Task: estimate the rev-vdW-DF2 result for the reaction Co(iPr-dad)* → Co* + iPr-dad* on Co/Si-terminated CoSi(100) (iPr-dad: 1,4-diisopropyl-1,4-diazabutadiene) (remark: this method puts whole depositions too far uphill).
Answer: reaction energy with each species adsorbed separately 0.78 eV

Task: estimate the r2SCAN+rVV10 result for a full inhibitor layer of 3-hexyne (bound by hexyne → C6H9* + ½ H2) on bare Mo(110) surface (3.3 molecules per nm² in a 1.54 nm² surface cell).
Answer: largest gap diameter with the least tightly bound molecule missing 2.6 angstrom, fractional surface coverage by the molecules' van der Waals spheres 0.96, diameter of the largest pinhole in the layer 0.9 angstrom and mean molecular height above the surface, measured to the topmost atom 4.7 angstrom

Task: estimate the r2SCAN result for the perfect 60° dislocation in AlAs [F-43m, No. 216] (Burgers vector 1/2⟨110⟩, line along ⟨110⟩, glide plane (111), core structure: glide set, with a 5/7 ring and a single period, dipole array with cores 20 Å apart) (remark: not checked against measurements).
Answer: θ_min at the Al core 92 degrees, upper limit of the bond-angle range at the Al core 141 degrees, lower bound of the signed atomic volume change (Voronoi, vs. bulk) at the aluminum core -6.5 % and upper limit of the per-atom Voronoi volume change with respect to the perfect crystal, Al core 18.6 %

Q: What does B2GP-PLYP-D3(BJ)//ωB97X-D3(BJ) give for the gas-phase dissociation BMe2(OEt) → BMe2 + OEt (remark: not checked against measurements; a structure keeps a stray imaginary mode)?
A: The BDE at 0 K is 5.80 eV.

Task: estimate the r2SCAN-D4//ωB97X-D3(BJ) result for CHF2CF2⁻ formation by electron attachment to gas-phase CHF2CHF2 with loss of a neutral hydrogen atom (parent molecule: 1,1,2,2-tetrafluoroethane) (remark: not checked against measurements).
Answer: minimum energy thermochemically required for the reaction at 0 K 2.76 eV

Task: estimate the r2SCAN+rVV10 result for a free-standing (001) film of 3 cation layers cut from monoclinic (P21/c) ZrO2 (bare) (remark: not checked against measurements; it may have no barrier to the lower form; only metastable).
Answer: surface energy γ (mean of both faces) 2.0 J m⁻², total energy relative to the bulk m-phase (P21/c) 1126.3 meV per cation, energy relative to the most stable structure found for this film 161 meV per cation and absolute difference in E_vac between the top and bottom surfaces 0.23 eV

Q: What does r2SCAN give for wurtzite Al0.67Sc0.33N with Zn on 6.25% of the cation sites and compensating vacancies on 2.08% of the N sites (stress-free, one quasi-random Al29Sc16Zn3N47 cell, single domain) (remark: not checked against measurements)?
A: The elastic constant C11 is 286 GPa, the elastic constant C12 is 138 GPa, the elastic constant C13 is 123 GPa, the elastic constant C33 is 200 GPa and the elastic constant C44 is 90 GPa.

Q: What does ωB97X-D3(BJ) give for gaseous Ti(MeCp)F3⁻ (doublet, anion of: trifluoro(methylcyclopentadienyl)titanium)?
A: The min. Hirshfeld spin on one F atom is 0.01 and the highest Hirshfeld spin population among the fluorine atoms is 0.04.